| Crystal | System | Functional | Remark | lg(r_net / s⁻¹) per site, competing pathways excluded, T = 150 °C | lg(r_net / s⁻¹) per site, competing pathways excluded, T = 250 °C | lg(r_net / s⁻¹) per site, competing pathways excluded, T = 350 °C |
|---|---|---|---|---|---|---|
| NH2/NH-terminated amorphous Si3N4 (4.3 NH2/nm², 4.3 NH/nm²) | reaction N-H* + Ti(NMe2)4 → N-Ti(NMe2)3* + HNMe2 (Ti(NMe2)4 = tetrakis(dimethylamido)titanium) at a full inhibitor layer of acetic acid (bound by AcOH + NH2* → C2H3O2* + NH3; 4.3 per nm²), 1.16 nm² supercell, gas pressure 10 Pa | transition-state theory on r2SCAN+rVV10 | not checked against measurements; its edge-sharing tetrahedra may be unusually reactive; one patch of a glass that a learned potential made; the slab has a lower form; with estimated vibrations | -11.9 | -10.5 | -9.6 |
| a-SiO2 slab with 4.1 surface OH per nm² | reaction O-[C3H9Si]* + Ru(EtCp)2 → O-Ru(EtCp)* + [C3H9Si]EtCp (Ru(EtCp)2 = bis(ethylcyclopentadienyl)ruthenium) at a full inhibitor layer of hexamethyldisilazane (bound by SiMe3(NHSiMe3) + H* → SiC3H9* + SiC3H11N; 2.8 per nm²), 1.45 nm² supercell, gas pressure 10 Pa | transition-state theory on ωB97M-V//r2SCAN+rVV10 | not checked against measurements; from a constrained structure, not a true saddle; one patch of a glass that a learned potential made; the final products' energy is unknown; the slab has a lower form; with estimated vibrations | -47.4 | -39.0 | -33.2 |